DFT results

Crystal	Symmetry	System	Theory	Result	experiment
hexagonal ReRuB3	P6_3mc	-	r2SCAN	ΔEf -0.38 eV atom⁻¹	-
PbCoMnF6	P312	(2-1-12) surface	r2SCAN	valence band maximum below the vacuum level 5.10 eV	-
monoclinic Pb2YSbO6	C2/c	-	r2SCAN	calculated smallest direct gap 3.29 eV	-
triclinic Cs2Ga2TeSe3	P1	-	the study of doping limits (r²SCAN, against HSE06's band edges)	upper limit of the Fermi level under n-type doping, measured down from the CBM 0.39 eV	-
orthorhombic Ti2ZnN(010) surface	Cmcm	-	BEEF-vdW, on RPBE's structures	adsorption energy ΔE_H calculated with the BEEF-vdW functional -0.48 eV	-
hexagonal Sr5V3O13	P-6	-	HSEsol	calculated smallest direct gap 3.85 eV; calculated energy gap including spin-orbit interaction 3.82 eV; ρ_calc 4.17 g/cm3	-
fresnoite-type barium titanium germanate	P4bm	-	r2SCAN	high-frequency dielectric constant ε∞ (r2SCAN) 3.29	-
monoclinic Pr4Cu2Te3	C2/m	-	r2SCAN	ρ_calc 6.87 g/cm3; density of states at the Fermi level 0.54 per eV per atom	-
orthorhombic Ba2BiInS5	Cmc2_1	-	HSE06	calculated Eg 2.28 eV	optical gap 1.55 eV (powder, 298 K, diffuse reflectance)
tetragonal Ta4W4InSe	I4mm	-	PBEsol	ΔEf -0.12 eV atom⁻¹	-
L21 Ru2TiAl	-	-	r2SCAN	compression modulus 227 GPa	-
hexagonal TlScHf2N2	P6_3/mmc	-	LDA	volume per atom 14.4 A^3/atom	-